Computed values

Task: estimate the DFT-PBEsol result for monoclinic In$_{6}$PSb$_{2}$As$_{3}$ [C2].
Answer: volume 29.7 Å³ per atom

Q: What does vdW-DF2 give for monoclinic CrF$_{4}$ [P2$_{1}$/c]?
A: The magnetic moment is 0.40 μB per atom.

Task: estimate the DFT-PBEsol result for orthorhombic WGa$_{2}$ [Cmcm].
Answer: formation energy 0.02 eV per atom

Q: What does MACE-MPA-0 (machine-learned potential) give for orthorhombic HfPb$_{2}$ [Cmcm]?
A: The formation energy is 0.14 eV per atom.

Q: What does DFT-r2SCAN give for Y2SeOF2 [P4mm]?
A: The volume is 16.0 Å³ per atom.

Task: estimate the DFT-r2SCAN result for CsCl-type ZnMn (remark: without LO-TO splitting).
Answer: highest zone-center phonon 218 cm⁻¹

Q: What does rMS-RPBEl give for tetragonal YCr$_{2}$Ga$_{2}$C [P4/mmm]?
A: The formation energy is -0.36 eV per atom.

Task: estimate the HISS result for triclinic MoN$_{2}$F$_{4}$ [P-1].
Answer: largest spin moment on one atom 1.236 μB

Q: What does SevenNet-l3i5 (machine-learned potential) give for tetragonal Ba$_{4}$PBiO [I4mm]?
A: The lowest optical phonon at the zone centre (negative if imaginary) is -29.07 cm⁻¹.

Task: estimate the DFT-HSE06 result for MgIn3 [I4/mmm].
Answer: formation energy -0.06 eV per atom

Q: What does G0W0+BSE give for InTaF6 [R-3m]?
A: The binding energy of the lowest direct exciton is 1.177 eV, the energy of the lowest bright exciton is 6.627 eV and the refractive index at 589 nm with excitons is 1.646.

Q: What does DFT (LDA) give for trigonal ordered TlGaS$_{1.5}$Te$_{0.5}$ [P3m1]?
A: The shear modulus (Hill average) is 16.39 GPa, the Young's modulus (Hill average) is 42.08 GPa, the elastic constant C11 is 76.39 GPa, the elastic constant C12 is 23.02 GPa, the elastic constant C13 is 15.36 GPa and the elastic constant C33 is 44.45 GPa.

In experiments on TiS2 (C6 (CdI2 type), P-3m1), the optical gap is 0.7 eV (298 K, near-stoichiometric, slightly Ti-rich).
Task: estimate the HISS+SOC result for orthorhombic TiS$_{2}$ [Pca2$_{1}$].
Answer: calculated band gap 1.37 eV

Task: estimate the DFT-PBEsol result for 3R-YCuO$_{2}$ (biaxially strained by +0.8% in the (0001) plane).
Answer: strain normal to the (0001) plane -0.524 %

Q: What does DFT-PBEsol give for TaW2VP4 [P-6m2]?
A: The volume is 14.2 Å³ per atom.

In experiments on unstrained MgSe (zincblende, F-43m), the band gap is 4.0 eV.
Q: What does DFT-HSE06 give for rock-salt MgSe [Fm-3m] (-1.2% uniaxial strain along [001])?
A: The calculated smallest direct gap is 3.579 eV.